DFT results

Calculations on CaNi2O4 in Pbcm, orthorhombic with r2SCAN+U shifted to the HSE06 gap yield a refractive index at long wavelengths of 2.72, an electronic permittivity of 7.37, a refractive index at 589 nm of 3.31, a birefringence at long wavelengths of 0.142, a birefringence at 589 nm of 0.845 and an onset of direct absorption at 1 per μm of 1.77 eV.
Calculations on FeTaNb2Se10 in Pm, monoclinic with r2SCAN+rVV10 yield a net magnetic moment of 0.2 μB per atom.
With r2SCAN, we obtain for Hf5ZnSb3 in P63/mcm, hexagonal a field gradient Vzz (Zn) of 0.45 ×10²¹ V/m², a field gradient's asymmetry (Zn) of 0.00, a quadrupole coupling size (Zn) of 1.32 MHz, a highest NQR line (Zn) of 0.396 MHz, a field gradient Vzz (Sb) of -3.90 ×10²¹ V/m² and a field gradient's asymmetry (Sb) of 0.57.
With r2SCAN, we obtain for MgNi5Al4 in P4/mmm, tetragonal a resistivity times mean free path along worst axis of 10.2 ×10⁻¹⁶ Ω m².
Calculations on Ca3SnTe4 in Cmmm, orthorhombic with r2SCAN+rVV10 yield an elastic constant (C11) of 77.0 GPa, an elastic constant (C12) of 12.7 GPa, an elastic constant (C13) of 39.4 GPa, an elastic constant (C22) of 103 GPa, an elastic constant (C23) of 12.4 GPa and an elastic constant (C33) of 75.1 GPa.
Calculations on ScZr2Sn in P4/mmm, tetragonal with r2SCAN yield a net magnetic moment of 0.0 μB per atom.
Calculations on TlAuTc2O8 in C2/m, monoclinic with r2SCAN+rVV10 yield a formation energy of -1.2 eV per atom.
Calculations on CaSn4 in Imma, orthorhombic with r2SCAN yield a colour CIELAB (L*) of 90, a colour CIELAB (a*) of 0.00, a colour CIELAB (b*) of 1 and a colour CIELAB (C*) of 1.
With r2SCAN+rVV10, we obtain for La6AuS5 in C2/m, monoclinic a plasma frequency of 2.22 eV, a rms Fermi velocity of 3.00 ×10⁵ m/s, a resistivity times mean free path of 32.0 ×10⁻¹⁶ Ω m², a lowest plasma frequency of 1.93 eV, a highest plasma frequency of 2.43 eV and a resistivity times mean free path along best axis of 27.3 ×10⁻¹⁶ Ω m².
With r2SCAN+rVV10, we obtain for RbAuSe in Pmma, orthorhombic a field gradient Vzz (Rb) of -2.31 ×10²¹ V/m², a field gradient's asymmetry (Rb) of 0.22, a quadrupole coupling size (Rb) of 7.45 MHz, a highest NQR line (Rb) of 3.76 MHz, a field gradient Vzz (Se) of -25.9 ×10²¹ V/m² and a field gradient's asymmetry (Se) of 0.50.
With r2SCAN+rVV10, we obtain for CsLuUS5 in Cmcm a mean Bader charge (Cs) of 0.82 e, a mean Bader charge (Lu) of 1.98 e, a mean Bader charge (U) of 2.10 e and a mean Bader charge (S) of -0.98 e.
Calculations on Hf3SiC in Cmcm, orthorhombic with r2SCAN yield a nearest neighbours (Hf–C) of 2.26 Å and a nearest neighbours (Hf–Si) of 2.72 Å.
With r2SCAN shifted to the HSE06 gap, we obtain for PbLa3O6 in R-3, rhombohedral a refractive index at 589 nm (across c) of 2.14 and a refractive index at 589 nm (along c) of 2.11.
Calculations on MgAlON in Pca21 with r2SCAN yield an elastic constant (C44) of 77.5 GPa, an elastic constant (C55) of 90.5 GPa and an elastic constant (C66) of 74.6 GPa.
Calculations on Li3Ca2MoO6 in C2/m, monoclinic with r2SCAN+U yield an electron density of states mass of 13 m_e, an effective density of conduction states at 300 K of 1.1e+21 per cm³, a distance to the next conduction band of its spin of 0.03 eV, a hole mass of 40 m_e, a hole density of states mass of 21 m_e and an effective density of valence states at 300 K of 2.5e+21 per cm³.
Calculations on K2TlTiBr6 in P-1, triclinic with r2SCAN+U+rVV10 yield a sizes of spin moments (with spin-orbit coupling, Ti) of 0.89 μB and a net spin moment (with spin-orbit coupling) of 1.00 μB per formula unit.
With r2SCAN, we obtain for Sr3Au3Ga8 in C2/m, monoclinic a volume of 21 Å³ per atom.
With r2SCAN+rVV10, we obtain for Ag2InSiTe4 in Fmm2, orthorhombic an elastic constant (C11) of 45.8 GPa, an elastic constant (C12) of 29.2 GPa, an elastic constant (C13) of 30.8 GPa, an elastic constant (C22) of 93.2 GPa, an elastic constant (C23) of 44.0 GPa and an elastic constant (C33) of 42.4 GPa.
With r2SCAN, we obtain for ScZrIn2 in P4/mmm, tetragonal a shear modulus of 49.6 GPa, a Young's modulus of 125 GPa, a Poisson ratio of 0.26, a density of 6.88 g/cm³, a hydrostatic bulk modulus of 85.0 GPa and a universal anisotropy index of 0.50.
Calculations on Zr3Al2N in P4132, cubic with r2SCAN yield a bulk modulus of 149 GPa.
With r2SCAN+rVV10, we obtain for C9H6O8Pb2 in P-1, triclinic a gap slope with pressure of -156 meV/GPa, a theoretical gap slope with log volume of 4.06 eV, a theoretical least direct gap slope with log volume of 4.06 eV and a hydrostatic bulk modulus of 26.0 GPa.
Calculations on CaScAgSn in F-43m, cubic with r2SCAN yield a nearest neighbours (Ca–Ag) of 3.13 Å, a nearest neighbours (Ca–Sn) of 3.13 Å and a nearest neighbours (Sc–Ag) of 3.13 Å.
With HSE06, we obtain for Cs2NbBr6 in Fm-3m, cubic a theoretical least direct gap of 1.59 eV.
With r2SCAN+rVV10, we obtain for Np2ZrS6 in C2/m, monoclinic a distance to the next valence band of its spin of 0.00 eV.